the reactant complex of the gas-phase protolysis AlCl2F + HCl → AlCl3 + HF, singlet by PBE0-D3(BJ)//ωB97X-D3(BJ) (remark: not checked against measurements) => relative enthalpy ΔH at 298 K (isolated reactants taken as zero) -42.2 kJ mol⁻¹
w-BeO:Mg with Mg at 41.7% of cation sites, zero stress, one Be28Mg20O48 SQS supercell, coherent switching path through the planar layered-hexagonal structure by r2SCAN+rVV10 => volume per cation at the transition state 17.71 Å³, axial ratio c/a at the transition state 1.434, calculated band-gap energy (at the transition state) 4.9 eV
intermediate of the gas-phase protolysis Ir(hfac)(CO)2 + HI → IrI(CO)2 + Hhfac, singlet, whose only reacting bonds are the old Ir-O and the new Ir-I; Hhfac: hexafluoroacetylacetone (enol), hfac: hexafluoroacetylacetonate by r2SCAN-D4//ωB97X-D3(BJ) (remark: not checked against measurements) => relative enthalpy ΔH at 298 K (isolated reactants taken as zero) -74.0 kJ mol⁻¹
gaseous BH3(NHMe2), name: (dimethylamine)trihydridoboron by G0W0@ωB97X-D3(BJ)//ωB97X-D3(BJ) (remark: not checked against measurements) => negative of the energy of occupied level 9 relative to vacuum, counted from the highest, degenerate levels grouped 22.4 eV, negative of the energy of occupied level 10 relative to vacuum, counted from the highest, degenerate levels grouped 24.2 eV, negative of the energy of occupied level 11 relative to vacuum, counted from the highest, degenerate levels grouped 30.1 eV
H transfer to the surface (Si3H8* → SiH3SiH2SiH2* + H*) on the Si-terminated (112) slab of tetragonal MoSi2 with a preadsorbed I layer of 5.6 atoms nm⁻², lateral cell area: 1.24 nm² by rev-vdW-DF2 (remark: the barrier may be far too high, as the path may not begin at the reactant's lowest pose; the surface itself rearranges; the layer rearranges into a higher form than its reference, and a lower one may exist; the search may have missed a lower arrangement of the layer) => d(Si–H) at the transition state for the bond being cleaved 2.02 Å, ν_imag of the transition state (magnitude, slab frozen) 713 1/cm, net atomic Bader charges summed over the adsorbate in the transition state -0.37 e, ΔZPE‡ (forward) -0.06 eV
cubic Al4Sb3As [P-43m], substitutional P impurity at the Al site, alloy with ordered site occupancies by r2SCAN+rVV10 with HSE06 band edges => lowest stable defect charge state 0.00 e
hydroxylated monoclinic HfO2(001), with 7.6 bridging OH per nm², band of the O-H stretch of hydrogen-bonded OH bonded to two Hf (the 3rd highest in wavenumber of 3 such; one mode per cell) at the reacting site before the step O-H* + (O)2HfCl2* → (O)3HfCl* + HCl (earlier: HfCl4 binds at O-H and loses Cl as HCl, then the grafted group loses Cl as HCl to another O-H; one surface proton had also moved), 1.1 nm² cell by GGA-PBEsol (remark: not checked against measurements) => integrated IR absorption intensity per cell, polarised along the surface normal 2.2 km/mol
amorphous multicomponent oxide with In, Ga and Zn cations in a mole ratio of 2:1:1, hydroxyl's O at interstitial H (charge +1) by LAK with a full core hole on r2SCAN geometries (remark: such values missed their lab check; a learned potential made the glass; some sites aren't minima in HSE06; some sites include a lasting rearrangement of the glass) => center of gravity of the O K-edge absorption between 528 and 548 eV, averaged over the 7 sites with 2 In and 1 Zn nearest neighbors (1 eV broadening, calibrated against the experimental ZnO peak) 539.23 eV, mean O K-edge centroid energy for O bonded to 3 In (8 sites, 528–548 eV window, 1 eV broadening, calibrated against the experimental ZnO peak) 539.17 eV, site-averaged O K-edge XANES centroid for O coordinated by 1 In + 1 Ga + 1 Zn (4 sites, range 528–548 eV, broadening 1 eV, aligned to the experimental ZnO peak) 539.65 eV, center of gravity of the O K-edge absorption between 528 and 548 eV, averaged over the 3 sites with 1 In and 2 Zn nearest neighbors (1 eV broadening, calibrated against the experimental ZnO peak) 539.34 eV, chemical shift of the O K-edge NEXAFS onset from the same atom's defect-free value, mean across 33 sites 1.94 eV, O K-edge absorption onset shift relative to the same atom without the defect, minimum over 33 sites 1.07 eV